Compound & Case & Theory & Remark & Result \\
\hline
AlP (F-43m) with 6.25% of the Al atoms replaced by C (1.5×10²¹ cm⁻³) & neutral dopants arranged periodically, fixed undoped r2SCAN cell, without spin-orbit interaction & LAK on r²SCAN geometries & not checked against measurements & calculated mean energy of the majority-spin in-gap impurity band above the valence band maximum 1.80 eV; calculated energy of the in-gap impurity band bottom in the majority-spin channel with respect to the valence band edge 1.56 eV; calculated top of the majority-spin in-gap impurity band relative to the VBM 1.89 eV; electron filling of the in-gap majority-spin dopant band 97 %; C character of the majority-spin in-gap impurity band 23 %; contribution from the neighbours of C to the impurity band in the band gap (majority spin) 43 % \\
C-doped AlSb (F-43m, 5.4×10²⁰ cm⁻³, 3.12% of Al sites substituted) & without spin-orbit coupling, r2SCAN+rVV10 cell size and shape kept as before doping, periodically spaced neutral dopants & HSE06 on r²SCAN geometries & not checked against measurements & calculated mean energy of the majority-spin in-gap impurity band above the valence band maximum 0.66 eV; calculated energy of the in-gap impurity band bottom in the majority-spin channel with respect to the valence band edge 0.27 eV; calculated top of the majority-spin in-gap impurity band relative to the VBM 0.74 eV; electron filling of the in-gap majority-spin dopant band 100 %; C character of the majority-spin in-gap impurity band 16 %; contribution from the neighbours of C to the impurity band in the band gap (majority spin) 47 % \\
O-doped AlAs (F-43m, 6.8×10²⁰ cm⁻³, 3.12% of As sites substituted) & ordered doping, neutral 3m-symmetry centers, lattice parameters constrained to undoped r2SCAN values, excluding spin-orbit coupling & HSE06 on r²SCAN geometries & not checked against measurements & calculated mean energy of the majority-spin in-gap impurity band above the valence band maximum 1.04 eV; calculated energy of the in-gap impurity band bottom in the majority-spin channel with respect to the valence band edge 0.78 eV; calculated top of the majority-spin in-gap impurity band relative to the VBM 1.10 eV; electron filling of the in-gap majority-spin dopant band 100 %; O character of the majority-spin in-gap impurity band 11 %; contribution from the neighbours of O to the impurity band in the band gap (majority spin) 35 % \\
2H-stacked WS2 (P63/mmc) in which chlorine substitutes for 1.56% of the sulfur atoms (impurity density 5.7×10²⁰ cm⁻³) & bulk vdW solid, neutral dopant array, undoped-host lattice parameters from r2SCAN+rVV10, site point group m, SOC off & TASK on r²SCAN+rVV10 geometries & not checked against measurements; another form is close in energy, and other methods may prefer it & calculated mean energy of the majority-spin in-gap impurity band above the valence band maximum 0.82 eV; calculated energy of the in-gap impurity band bottom in the majority-spin channel with respect to the valence band edge 0.78 eV; calculated top of the majority-spin in-gap impurity band relative to the VBM 0.84 eV; electron filling of the in-gap majority-spin dopant band 100 %; Cl character of the majority-spin in-gap impurity band 11 %; contribution from the neighbours of Cl to the impurity band in the band gap (majority spin) 60 % \\
2H-stacked MoS2 (P63/mmc) in which bromine substitutes for 1% of the sulfur atoms (impurity density 3.7×10²⁰ cm⁻³) & bulk vdW solid, neutral dopant array, undoped-host lattice parameters from r2SCAN+rVV10, site point group m, SOC off & r²SCAN on r²SCAN+rVV10 geometries & not checked against measurements; another form is close in energy, and other methods may prefer it & calculated mean energy of the majority-spin in-gap impurity band above the valence band maximum 0.72 eV; calculated energy of the in-gap impurity band bottom in the majority-spin channel with respect to the valence band edge 0.69 eV; calculated top of the majority-spin in-gap impurity band relative to the VBM 0.75 eV; electron filling of the in-gap majority-spin dopant band 99 %; Br character of the majority-spin in-gap impurity band 10 %; contribution from the neighbours of Br to the impurity band in the band gap (majority spin) 60 % \\
AlAs (F-43m) with 6.25% of the Al atoms replaced by C (1.4×10²¹ cm⁻³) & neutral dopants arranged periodically, fixed undoped r2SCAN cell, without spin-orbit interaction & HSE06 on r²SCAN geometries & not checked against measurements & calculated mean energy of the majority-spin in-gap impurity band above the valence band maximum 1.36 eV; calculated energy of the in-gap impurity band bottom in the majority-spin channel with respect to the valence band edge 1.00 eV; calculated top of the majority-spin in-gap impurity band relative to the VBM 1.46 eV; electron filling of the in-gap majority-spin dopant band 93 %; C character of the majority-spin in-gap impurity band 23 %; contribution from the neighbours of C to the impurity band in the band gap (majority spin) 41 % \\
W_Ga-doped α-Ga2O3 (R-3c) at 3.12% Ga-site occupancy (1.3×10^21 cm^-3) & neutral dopant array, unrelaxed cell (undoped r2SCAN lattice), site symmetry 3, SOC off & HSE06 on r²SCAN geometries & not checked against measurements & calculated mean energy of the majority-spin in-gap impurity band above the valence band maximum 3.76 eV; calculated energy of the in-gap impurity band bottom in the majority-spin channel with respect to the valence band edge 3.71 eV; calculated top of the majority-spin in-gap impurity band relative to the VBM 3.85 eV; electron filling of the in-gap majority-spin dopant band 100 %; W character of the majority-spin in-gap impurity band 78 %; contribution from the neighbours of W to the impurity band in the band gap (majority spin) 13 % \\
2H-stacked MoS2 (P63/mmc) in which technetium substitutes for 4.17% of the molybdenum atoms (impurity density 7.7×10²⁰ cm⁻³) & bulk layered crystal, periodic neutral dopants, undoped r2SCAN+rVV10 lattice, site symmetry mm2, no SOC & TASK on r²SCAN+rVV10 geometries & not checked against measurements; another form is close in energy, and other methods may prefer it & calculated mean energy of the majority-spin in-gap impurity band above the valence band maximum 0.74 eV; calculated energy of the in-gap impurity band bottom in the majority-spin channel with respect to the valence band edge 0.57 eV; calculated top of the majority-spin in-gap impurity band relative to the VBM 0.82 eV; electron filling of the in-gap majority-spin dopant band 99 %; Tc character of the majority-spin in-gap impurity band 31 %; contribution from the neighbours of Tc to the impurity band in the band gap (majority spin) 15 % \\